DFT results

DFT-r2SCAN run on Ta3AsP6O24 (space group R3) finished: ab-plane effective electron mass = 5.7 mₑ, electron effective mass along [001] = 7.9 mₑ
DFT-r2SCAN run on NaCaVO4 (space group Cmcm) finished: K/μ = 2.12, longitudinal speed of sound = 6.53 km/s, transverse acoustic velocity = 3.51 km/s, mean sound velocity v_m = 3.92 km/s, Θ_D = 486 K, κ_L,min = 1.3 W/mK
r²SCAN+rVV10 run on Ba5As2O2 (space group Ima2) finished: ⟨q_Bader⟩(Ba) = 1.35 e, ⟨q_Bader⟩(As) = -1.90 e, ⟨q_Bader⟩(O) = -1.47 e
r²SCAN+rVV10 run on CsPbCl5 (space group Immm) finished: cell volume per atom = 31.1 A^3/atom
DFT-HSE06 run on C17H13AgClN3S (space group P-1) finished: calculated minimum vertical gap between the valence and conduction bands = 3.75 eV, bandgap calculated with spin–orbit coupling (SOC) = 3.66 eV
DFT-r2SCAN run on Tl2CdNp3O12 (space group C2/m) finished: net magnetization = 0.00 μB per atom
r²SCAN+U+rVV10 run on CoHfBr6 (space group P-31c) finished: net magnetization = 0.00 μB per atom
DFT-r2SCAN run on LuMn6Sn6 (space group P6/mmm) finished: fractional change in magnetic moment per fractional change in volume = 0.93, hydrostatic bulk modulus = 64.0 GPa
DFT-r2SCAN run on half-Heusler MgPtSb (space group F-43m) finished: unscreened plasma energy of the conduction electrons = 6.26 eV, first (lowest) plasmon energy = 2.15 eV, width Δ(ħω) of the transparency band above the plasmon = 0.00 eV, plasmonic quality factor −ε_1/ε_2 at 633 nm = 1.0, solar absorptance α_s (opaque) = 40 %, visible light transmittance of a 10 nm film = 73 %
r²SCAN+rVV10 run on TmYH2Br4 (space group P-6m2) finished: ab-plane effective electron mass = 2.1 mₑ, electron effective mass along [001] = 1.3 mₑ
DFT-r2SCAN run on Y2Pt4Al3Ge (space group P-4m2) finished: real permittivity ε′ at 633 nm = -5.9, imaginary part of the dielectric function at 633 nm = 13
DFT-r2SCAN run on MoAlSi (space group P3212) finished: average interband ε₂ between 800 and 2500 nm = 14